Calculated properties

HSE predicts that LiVF3 (space group R3c) (temperature: 300) has a share of the heat-carrying phonons' scattering that is by four-phonon collisions at 300 K by the Boltzmann equation in HSE06 of 27.9 % and a free path beyond which half of the heat is carried at 300 K by the Boltzmann equation in HSE06 of 9.4 nm. HSE06+D3 gives rhombohedral CuMnCl3 (space group R-3) (temperature: 300) a share of the heat-carrying phonons' scattering that is by four-phonon collisions at 300 K by the Boltzmann equation in HSE06 of 15.5 % and a free path beyond which half of the heat is carried at 300 K by the Boltzmann equation in HSE06 of 28.8 nm. HSE predicts that hexagonal TlSc3N2 (space group P6_3/mmc) (temperature: 300) has a share of the heat-carrying phonons' scattering that is by four-phonon collisions at 300 K by the Boltzmann equation in HSE06 of 7.6 % and a free path beyond which half of the heat is carried at 300 K by the Boltzmann equation in HSE06 of 38.4 nm. HSE predicts that tetragonal CuNiMnO4 (space group P4_322) (temperature: 300, grain: 20) has a share of the heat-carrying phonons' scattering that is by four-phonon collisions at 300 K by the Boltzmann equation in HSE06 of 2.9 % and a free path beyond which half of the heat is carried at 300 K by the Boltzmann equation in HSE06 of 15.5 nm. HSE predicts that hexagonal Sc2SiTe (space group P6_3/mmc) (temperature: 300, grain: 20) has a share of the heat-carrying phonons' scattering that is by four-phonon collisions at 300 K by the Boltzmann equation in HSE06 of 6.1 % and a free path beyond which half of the heat is carried at 300 K by the Boltzmann equation in HSE06 of 33.8 nm. HSE predicts that monoclinic Ag2CuGeO4 (space group C2/m) (temperature: 300) has a share of the heat-carrying phonons' scattering that is by four-phonon collisions at 300 K by the Boltzmann equation in HSE06 of 15.8 % and a free path beyond which half of the heat is carried at 300 K by the Boltzmann equation in HSE06 of 31.2 nm. HSE predicts that orthorhombic PtVO4 (space group Cmmm) (temperature: 300) has a share of the heat-carrying phonons' scattering that is by four-phonon collisions at 300 K by the Boltzmann equation in HSE06 of 4.5 % and a free path beyond which half of the heat is carried at 300 K by the Boltzmann equation in HSE06 of 86.9 nm. HSE gives Ca2V3O8 (space group C2/m) (temperature: 300) a share of the heat-carrying phonons' scattering that is by four-phonon collisions at 300 K by the Boltzmann equation in HSE06 of 5.5 % and a free path beyond which half of the heat is carried at 300 K by the Boltzmann equation in HSE06 of 26.8 nm. HSE predicts that tetragonal spinel copper(II) chromite (temperature: 300) has a share of the heat-carrying phonons' scattering that is by four-phonon collisions at 300 K by the Boltzmann equation in HSE06 of 7.0 % and a free path beyond which half of the heat is carried at 300 K by the Boltzmann equation in HSE06 of 17.6 nm. HSE gives monoclinic Sc2SnTe4 (space group C2/m) (temperature: 300) a share of the heat-carrying phonons' scattering that is by four-phonon collisions at 300 K by the Boltzmann equation in HSE06 of 11.1 % and a free path beyond which half of the heat is carried at 300 K by the Boltzmann equation in HSE06 of 12.9 nm. HSE gives monoclinic NiVO4 (space group C2/m) (temperature: 300) a share of the heat-carrying phonons' scattering that is by four-phonon collisions at 300 K by the Boltzmann equation in HSE06 of 9.0 % and a free path beyond which half of the heat is carried at 300 K by the Boltzmann equation in HSE06 of 65.3 nm. HSE gives orthorhombic Rb2Mn3O4 (space group Ibam) (temperature: 300) a share of the heat-carrying phonons' scattering that is by four-phonon collisions at 300 K by the Boltzmann equation in HSE06 of 17.3 % and a free path beyond which half of the heat is carried at 300 K by the Boltzmann equation in HSE06 of 2.7 nm. HSE gives tetragonal AgIn3Sb2Te2 (space group P-4m2) (temperature: 300) a share of the heat-carrying phonons' scattering that is by four-phonon collisions at 300 K by the Boltzmann equation in HSE06 of 22.9 % and a free path beyond which half of the heat is carried at 300 K by the Boltzmann equation in HSE06 of 83.0 nm. HSE gives tetragonal ordered Sc3.5In1.5N (space group I4/mmm) (temperature: 300) a share of the heat-carrying phonons' scattering that is by four-phonon collisions at 300 K by the Boltzmann equation in HSE06 of 5.1 % and a free path beyond which half of the heat is carried at 300 K by the Boltzmann equation in HSE06 of 60.8 nm.